Computed values

According to DFT-r2SCAN, N on O's site in amorphous InGaZnO4 of low density (5.24 g/cm³) (at an O site originally bonded to Ga at 1.86 Å, Ga at 1.90 Å, Zn at 2.03 Å, Zn at 2.27 Å) (remark: a learned potential made the glass; not checked against measurements, and a related check on crystals missed; a single hole may be bound too weakly; one site in one model) has an E_CBM - E(0/−1) of 1.00 eV and an acceptor ionization energy (0/−1) of 0.34 eV.